Simulation summary

Calculations on MgZr4Zn3 (P4/mmm) with r2SCAN yield a minimum Zr–Zn interatomic distance of 2.89 Å and a minimum Mg–Zr interatomic distance of 2.94 Å.

Calculations on Sc₅IrAu₄ (P4/mmm) with r2SCAN yield a heat of formation of -0.90 eV atom⁻¹.

With HSE06, we obtain for K₂Zn₃Cl₈ (C2/m) a calculated direct gap Eg^dir of 5.71 eV and a calculated band gap with SOC of 5.68 eV.

With r2SCAN+rVV10 shifted to the HSE06 gap, we obtain for C₁₇H₁₃NO (P1̄) a photon energy at which the direct absorption coefficient reaches 1 μm⁻¹ of 3.04 eV, a calculated E_onset − Eg of 0.12 eV, a photon energy at which the direct absorption coefficient reaches 10 μm⁻¹ of 3.21 eV, a direct absorption coefficient at 589 nm of 0.00 per μm and an ideal solar cell efficiency for a 0.5 μm thick absorber with direct absorption only of 4.3 %.

Calculations on BaAgIn₂Ga (I4mm) with r2SCAN yield a C11 of 86.8 GPa, a C12 of 18.5 GPa, a C13 of 40.0 GPa, a C33 of 82.7 GPa, a C44 of 34.3 GPa and a C66 of 26.5 GPa.

Calculations on CaAg2Ga6 (Immm) with r2SCAN yield a colour parameter L* of 83, a CIELAB a* of -1, a b* value of 1 and a C*ab of 1.

With r2SCAN, we obtain for Ca2Zn2Si3 (Cmcm) a Vzz at the Zn nucleus of -2.22 ×10²¹ V/m², a η of the EFG at Zn of 0.90, an absolute value of the nuclear quadrupole coupling constant of zinc of 6.54 MHz and a position of the highest-frequency peak in the zinc NQR spectrum of 1.76 MHz.

With r2SCAN+rVV10, we obtain for CsBiCuTe₃ (P2₁/m) a DOS at the Fermi level (SOC included) of 0.47 per eV per atom.

With r2SCAN, we obtain for La₂Cu₃AuGe₄ (P4̄m2) a mean atomic volume of 18.8 A^3/atom.

Calculations on C8H12CuN4O6V2 (P21/c) with r2SCAN+rVV10 yield a magnetization of 0.036 T.

With r2SCAN+U+rVV10, we obtain for Cs3Fe2Br9 (P63/mmc) a DOS effective mass md* of the conduction band of 7.4 m₀, a Nc at room temperature of 5.1e+20 per cm³, an energy separation to the next conduction band of the same spin of 0.00 eV, a mh of 2.5 m₀, a m*_DOS,h of 3.5 m₀ and a NV (300 K) of 1.6e+20 per cm³.

With r2SCAN, we obtain for Nd2MgRuO6 (P21/c) a C11 of 257 GPa, a C12 of 143 GPa, a C13 of 128 GPa, a C22 of 177 GPa, a C23 of 158 GPa and a C33 of 239 GPa.